Calculated properties

Calculations on LiCuSc2S4 (I-42m, no. 121) with PBEsol (remark: doubtful) yield a hole eff. mass (directional harmonic avg.) of 2.139 m₀.
Calculations on CeOHI (R-3m) with r2SCAN+D3(BJ) yield a hole eff. mass (directional harmonic avg.) of 1.393 m₀.
Calculations on LaAg2InO4 (P-3m1, no. 164) with r2SCAN (remark: doubtful) yield a hole eff. mass (directional harmonic avg.) of 2.897 m₀.
With HISS+SOC, we obtain for K4TeSe (P4/mmm) (remark: doubtful) a hole eff. mass (directional harmonic avg.) of 2.090 m₀.
Calculations on Ba2RuH6 (Fm-3m) with LDA yield a hole eff. mass (directional harmonic avg.) of 4.784 m₀.
Calculations on WSnS4 (P-6m2) with TASK yield a hole eff. mass (directional harmonic avg.) of 0.711 m₀.
Calculations on Cu2CoI4 (I-42m, no. 121) with HSE06 yield a hole eff. mass (directional harmonic avg.) of 0.958 m₀ and a max. atomic spin moment ms of 2.633 μB.
With HSE06+D3(BJ), we obtain for RbTaOI4 (C2) a hole eff. mass (directional harmonic avg.) of 0.824 m₀, an isotropic shear modulus μ (Hill approximation) of 14.67 GPa, a modulus of elasticity (Hill average) of 35.05 GPa, a maximum zone-centre phonon frequency ω_max of the modelled cell of 592.3 cm^-1 and an isotropic Poisson ratio (VRH) of 0.195.
With r2SCAN+D3(BJ), we obtain for Cs2NaAlBr5F (I4mm, no. 107) a hole eff. mass (directional harmonic avg.) of 0.998 m₀ and a maximum zone-centre phonon frequency ω_max of the modelled cell of 623.4 cm^-1.
With r2SCAN, we obtain for Rb2NaTeH (P4/mmm, no. 123) a hole eff. mass (directional harmonic avg.) of 0.727 m₀.
Calculations on Zn3As2O8 (P-1, no. 2) with PBEsol yield a hole eff. mass (directional harmonic avg.) of 1.688 m₀, an isotropic shear modulus μ (Hill approximation) of 31.43 GPa, a modulus of elasticity (Hill average) of 82.67 GPa, an isotropic Poisson ratio (VRH) of 0.315 and a longitudinal sound velocity vl (polycrystalline) of 4.841 km/s.
Calculations on K2SrSiO4 (I-42m, no. 121) with PBEsol+D3 (remark: doubtful) yield a hole eff. mass (directional harmonic avg.) of 2.411 m₀.
Calculations on SrTlO6I (P312, no. 149) with r2SCAN (remark: doubtful) yield a hole eff. mass (directional harmonic avg.) of 5.727 m₀.
With LDA, we obtain for Ca2MgTe3 (P-3m1, no. 164) a hole eff. mass (directional harmonic avg.) of 0.326 m₀.
With PBEsol, we obtain for GaVO4 (Cmcm, no. 63) a hole eff. mass (directional harmonic avg.) of 1.758 m₀, an isotropic shear modulus μ (Hill approximation) of 57.87 GPa, a modulus of elasticity (Hill average) of 146.2 GPa, a maximum zone-centre phonon frequency ω_max of the modelled cell of 950.9 cm^-1, an isotropic Poisson ratio (VRH) of 0.263 and a longitudinal sound velocity vl (polycrystalline) of 6.372 km/s.
Calculations on HfMo2O8 (P-3m1, no. 164) with vdW-DF (remark: doubtful: it relaxed to a cell whose proportions differ from the given one's by over 8%) yield a hole eff. mass (directional harmonic avg.) of 3.073 m₀.